Q: What does ωB97X-D3(BJ) give for gaseous Zn(O2CH) (name: (formato)zinc)?
A: The q<sub>Hirshfeld</sub>(Zn) is 0.39 e, the Hirshfeld charge on the formato ligand is -0.39 e, the spin population (Hirshfeld) of the zinc atom is 0.87 and the Hirshfeld spin population on the formato ligand is 0.13.

Task: estimate the ωB97X-D3(BJ) result for gaseous ZnEt(nPr)⁺ (doublet, cation of: ethyl(propyl)zinc).
Answer: q<sub>Hirshfeld</sub>(Zn) 0.57 e, net Hirshfeld charge on the Et ligand 0.19 e, Hirshfeld charge on the propyl ligand 0.23 e, spin population (Hirshfeld) of the zinc atom 0.04, Hirshfeld ρ<sub>spin</sub>(C₂H₅) 0.48 and Hirshfeld spin population on the propyl ligand 0.48

Q: What does ωB97X-D3(BJ) give for gaseous ZnEt(NiPr2)⁺ (doublet, cation of: (diisopropylamido)(ethyl)zinc)?
A: The q<sub>Hirshfeld</sub>(Zn) is 0.57 e, the net Hirshfeld charge on the Et ligand is -0.09 e, the Hirshfeld charge on the diisopropylamido ligand is 0.52 e, the spin population (Hirshfeld) of the zinc atom is 0.04, the Hirshfeld ρ<sub>spin</sub>(C₂H₅) is -0.01 and the Hirshfeld spin population on the diisopropylamido ligand is 0.97.

Q: What does ωB97X-D3(BJ) give for gaseous ZnEt(OSiMe3) (name: ethyl(trimethylsiloxo)zinc)?
A: The q<sub>Hirshfeld</sub>(Zn) is 0.56 e, the net Hirshfeld charge on the Et ligand is -0.19 e and the Hirshfeld charge on the trimethylsiloxo ligand is -0.37 e.

Task: estimate the ωB97X-D3(BJ) result for gaseous ZnEtPh (name: ethyl(phenyl)zinc).
Answer: q<sub>Hirshfeld</sub>(Zn) 0.49 e, net Hirshfeld charge on the Et ligand -0.23 e and Hirshfeld charge on the phenyl ligand -0.26 e

Task: estimate the ωB97X-D3(BJ) result for gaseous ZnMe(NMe2)⁻ (doublet, anion of: (dimethylamido)(methyl)zinc) (remark: the ion is at best metastable).
Answer: q<sub>Hirshfeld</sub>(Zn) -0.02 e, total Hirshfeld charge of the methyl group -0.43 e, NMe₂ fragment Hirshfeld charge -0.55 e, spin population (Hirshfeld) of the zinc atom 0.74, net Hirshfeld spin population (α − β) on Me 0.14 and integrated spin density on the dimethylamido moiety (Hirshfeld partitioning) 0.12

Q: What does ωB97X-D3(BJ) give for gaseous ZnClBr⁻ (doublet, anion of: bromochlorozinc)?
A: The q<sub>Hirshfeld</sub>(Zn) is 0.02 e, the q<sub>Hirshfeld</sub>(Cl) is -0.51 e, the q<sub>Hirshfeld</sub>(Br) is -0.52 e, the spin population (Hirshfeld) of the zinc atom is 0.78, the spin population (Hirshfeld) of the chlorine atom is 0.10 and the spin population (Hirshfeld) of the bromine atom is 0.12.

Task: estimate the ωB97X-D3(BJ) result for gaseous Zn(CH2Ph)Cl (name: (benzyl)chlorozinc).
Answer: q<sub>Hirshfeld</sub>(Zn) 0.51 e, Hirshfeld charge on the benzyl ligand -0.19 e and q<sub>Hirshfeld</sub>(Cl) -0.32 e

Task: estimate the ωB97X-D3(BJ) result for gaseous Zn(OH)(iPr-amd) (name: (N,N'-diisopropylacetamidinato)(hydroxo)zinc).
Answer: q<sub>Hirshfeld</sub>(Zn) 0.53 e, hydroxo ligand Hirshfeld charge q(OH) -0.35 e and Hirshfeld charge on the N,N'-diisopropylacetamidinato ligand -0.18 e

Task: estimate the ωB97X-D3(BJ) result for gaseous ZnEt(SH)⁻ (doublet, anion of: ethyl(sulfanyl)zinc).
Answer: q<sub>Hirshfeld</sub>(Zn) -0.06 e, net Hirshfeld charge on the Et ligand -0.44 e, Hirshfeld charge on the SH ligand -0.49 e, spin population (Hirshfeld) of the zinc atom 0.74, Hirshfeld ρ<sub>spin</sub>(C₂H₅) 0.15 and Hirshfeld spin population on the sulfanyl ligand 0.10

Q: What does ωB97X-D3(BJ) give for gaseous ZnCl2(CO)⁻ (doublet, anion of: carbonyldichlorozinc)?
A: The q<sub>Hirshfeld</sub>(Zn) is 0.34 e, the charge on each chlorine atom by Hirshfeld partitioning is -0.46 e, the Hirshfeld charge of the carbonyl ligand is -0.42 e, the spin population (Hirshfeld) of the zinc atom is 0.18, the unpaired spin population on each chlorine from Hirshfeld analysis is 0.02 and the sum of Hirshfeld spin populations on C and O of the carbonyl ligand is 0.77.

Q: What does ωB97X-D3(BJ) give for gaseous Zn(OSiH3)⁺ (singlet, cation of: (siloxo)zinc) (remark: the ion is at best metastable)?
A: The q<sub>Hirshfeld</sub>(Zn) is 1.12 e and the Hirshfeld charge on the siloxo ligand is -0.12 e.

Q: What does ωB97X-D3(BJ) give for gaseous ZnHPh⁺ (doublet, cation of: hydrido(phenyl)zinc)?
A: The q<sub>Hirshfeld</sub>(Zn) is 0.55 e, the Hirshfeld partial charge on the terminal hydrogen bound to the central zinc is -0.10 e, the Hirshfeld charge on the phenyl ligand is 0.55 e, the spin population (Hirshfeld) of the zinc atom is 0.06, the Hirshfeld ρ<sub>s</sub> of the terminal H at the central Zn is 0.01 and the Hirshfeld spin population on the phenyl ligand is 0.93.

Q: What does ωB97X-D3(BJ) give for gaseous ZnEt2(thf)⁻ (doublet, in loosely held pieces, anion of: diethyl(tetrahydrofuran)zinc) (remark: the ion is at best metastable)?
A: The q<sub>Hirshfeld</sub>(Zn) is 0.05 e and the spin population (Hirshfeld) of the zinc atom is 0.59.

Q: What does ωB97X-D3(BJ) give for gaseous ZnCl(NC4H8)⁺ (doublet, cation of: chloro(pyrrolidino)zinc)?
A: The q<sub>Hirshfeld</sub>(Zn) is 0.68 e, the q<sub>Hirshfeld</sub>(Cl) is -0.19 e, the Hirshfeld charge on the pyrrolidino ligand is 0.51 e, the spin population (Hirshfeld) of the zinc atom is 0.03, the spin population (Hirshfeld) of the chlorine atom is 0.00 and the Hirshfeld spin population on the pyrrolidino ligand is 0.97.

Task: estimate the ωB97X-D3(BJ) result for gaseous ZnEt(CF3)⁻ (doublet, anion of: ethyl(trifluoromethyl)zinc).
Answer: q<sub>Hirshfeld</sub>(Zn) -0.02 e, net Hirshfeld charge on the Et ligand -0.44 e, Hirshfeld charge on the CF₃ group -0.55 e, spin population (Hirshfeld) of the zinc atom 0.75, Hirshfeld ρ<sub>spin</sub>(C₂H₅) 0.14 and Hirshfeld α − β electron population of the CF₃ ligand 0.11

Q: What does ωB97X-D3(BJ) give for gaseous ZnH(OH)⁺ (doublet, cation of: hydrido(hydroxo)zinc)?
A: The q<sub>Hirshfeld</sub>(Zn) is 0.72 e, the Hirshfeld partial charge on the terminal hydrogen bound to the central zinc is -0.03 e, the hydroxo ligand Hirshfeld charge q(OH) is 0.31 e, the spin population (Hirshfeld) of the zinc atom is 0.03, the Hirshfeld ρ<sub>s</sub> of the terminal H at the central Zn is -0.01 and the Hirshfeld ρ<sub>s</sub>(OH ligand) is 0.97.

Q: What does ωB97X-D3(BJ) give for gaseous Zn(SH)2⁺ (doublet, cation of: bis(sulfanyl)zinc)?
A: The q<sub>Hirshfeld</sub>(Zn) is 0.59 e, the least positive Hirshfeld charge on one sulfanyl ligand is -0.03 e, the most positive Hirshfeld charge on one sulfanyl ligand is 0.44 e, the spin population (Hirshfeld) of the zinc atom is 0.02, the lowest Hirshfeld spin population on one sulfanyl ligand is 0.06 and the highest Hirshfeld spin population on one sulfanyl ligand is 0.92.

Q: What does ωB97X-D3(BJ) give for gaseous Zn(allyl)⁺ (singlet, cation of: (allyl)zinc)?
A: The q<sub>Hirshfeld</sub>(Zn) is 0.73 e and the allyl ligand charge (Hirshfeld) is 0.27 e.

Task: estimate the ωB97X-D3(BJ) result for gaseous ZnH(NHtBu)⁻ (doublet, anion of: (tert-butylamido)hydridozinc) (remark: the ion is at best metastable).
Answer: q<sub>Hirshfeld</sub>(Zn) -0.20 e, Hirshfeld partial charge on the terminal hydrogen bound to the central zinc -0.25 e, Hirshfeld charge on the tert-butylamido ligand -0.54 e, spin population (Hirshfeld) of the zinc atom 0.81, Hirshfeld ρ<sub>s</sub> of the terminal H at the central Zn 0.07 and Hirshfeld spin population on the tert-butylamido ligand 0.12

Task: estimate the ωB97X-D3(BJ) result for gaseous ZnEtBr (name: bromo(ethyl)zinc).
Answer: q<sub>Hirshfeld</sub>(Zn) 0.49 e, net Hirshfeld charge on the Et ligand -0.19 e and q<sub>Hirshfeld</sub>(Br) -0.30 e

Q: What does ωB97X-D3(BJ) give for gaseous ZnEt2(NHMe2)⁺ (doublet, cation of: (dimethylamine)diethylzinc)?
A: The q<sub>Hirshfeld</sub>(Zn) is 0.53 e, the least positive Hirshfeld charge on one ethyl ligand is -0.09 e, the most positive Hirshfeld charge on one ethyl ligand is 0.17 e, the Hirshfeld charge on the dimethylamine ligand is 0.39 e, the spin population (Hirshfeld) of the zinc atom is 0.12 and the lowest Hirshfeld spin population on one ethyl ligand is 0.14.

Q: What does ωB97X-D3(BJ) give for gaseous ZnH(OiPr)⁻ (doublet, anion of: hydrido(isopropoxo)zinc) (remark: the ion is at best metastable)?
A: The q<sub>Hirshfeld</sub>(Zn) is -0.12 e, the Hirshfeld partial charge on the terminal hydrogen bound to the central zinc is -0.26 e, the Hirshfeld charge on the isopropoxide ligand is -0.62 e, the spin population (Hirshfeld) of the zinc atom is 0.75, the Hirshfeld ρ<sub>s</sub> of the terminal H at the central Zn is 0.10 and the Hirshfeld ρ<sub>spin</sub>(OiPr) is 0.15.

Q: What does ωB97X-D3(BJ) give for gaseous Zn(CF3)⁻ (singlet, anion of: (trifluoromethyl)zinc)?
A: The q<sub>Hirshfeld</sub>(Zn) is -0.36 e and the Hirshfeld charge on the CF₃ group is -0.64 e.

Task: estimate the ωB97X-D3(BJ) result for gaseous Zn(OH)(acac)⁻ (doublet, anion of: (acetylacetonato)(hydroxo)zinc).
Answer: q<sub>Hirshfeld</sub>(Zn) 0.52 e, hydroxo ligand Hirshfeld charge q(OH) -0.42 e, net charge on the acac moiety from Hirshfeld population analysis -1.10 e, spin population (Hirshfeld) of the zinc atom 0.01, Hirshfeld ρ<sub>s</sub>(OH ligand) 0.00 and Hirshfeld spin population on the acetylacetonato ligand 0.99

Q: What does ωB97X-D3(BJ) give for gaseous ZnMe(SiMe3)⁻ (doublet, anion of: methyl(trimethylsilyl)zinc) (remark: the ion is at best metastable)?
A: The q<sub>Hirshfeld</sub>(Zn) is -0.05 e, the total Hirshfeld charge of the methyl group is -0.43 e, the Hirshfeld charge on the trimethylsilyl ligand is -0.51 e, the spin population (Hirshfeld) of the zinc atom is 0.61, the net Hirshfeld spin population (α − β) on Me is 0.12 and the Hirshfeld spin population on the trimethylsilyl ligand is 0.27.

Q: What does ωB97X-D3(BJ) give for gaseous Zn(NMe2)2⁺ (doublet, cation of: bis(dimethylamido)zinc)?
A: The q<sub>Hirshfeld</sub>(Zn) is 0.65 e, the lowest charge on any dimethylamino ligand from Hirshfeld population analysis is -0.05 e, the maximum Hirshfeld charge among the dimethylamido ligands is 0.40 e, the spin population (Hirshfeld) of the zinc atom is -0.01, the lowest Hirshfeld spin population of any NMe2 ligand is 0.14 and the maximum Hirshfeld spin population on a single dimethylamido ligand is 0.87.

Q: What does ωB97X-D3(BJ) give for gaseous Zn(OiPr)2⁺ (doublet, cation of: diisopropoxozinc)?
A: The q<sub>Hirshfeld</sub>(Zn) is 0.71 e, the least positive Hirshfeld charge on one isopropoxo ligand is -0.14 e, the most positive Hirshfeld charge on one isopropoxo ligand is 0.44 e, the spin population (Hirshfeld) of the zinc atom is 0.02, the lowest Hirshfeld spin population on one isopropoxo ligand is 0.02 and the highest Hirshfeld spin population on one isopropoxo ligand is 0.96.

Task: estimate the ωB97X-D3(BJ) result for gaseous ZnCpEt (name: (cyclopentadienyl)(ethyl)zinc).
Answer: q<sub>Hirshfeld</sub>(Zn) 0.44 e, charge on the Cp moiety from Hirshfeld population analysis -0.22 e and net Hirshfeld charge on the Et ligand -0.22 e

Q: What does ωB97X-D3(BJ) give for gaseous ZnF(NH2) (name: amidofluorozinc)?
A: The q<sub>Hirshfeld</sub>(Zn) is 0.62 e, the q<sub>Hirshfeld</sub>(F) is -0.38 e and the Hirshfeld fragment charge of the amide (NH2) ligand is -0.23 e.

Task: estimate the ωB97X-D3(BJ) result for gaseous ZnEt2(NCMe) (name: (acetonitrile)diethylzinc).
Answer: q<sub>Hirshfeld</sub>(Zn) 0.43 e, Hirshfeld partial charge of each Et group -0.29 e and Hirshfeld charge on the acetonitrile ligand 0.14 e

Q: What does ωB97X-D3(BJ) give for gaseous ZnI⁺ (singlet, cation of: zinc monoiodide)?
A: The q<sub>Hirshfeld</sub>(Zn) is 0.87 e and the q<sub>Hirshfeld</sub>(I) is 0.13 e.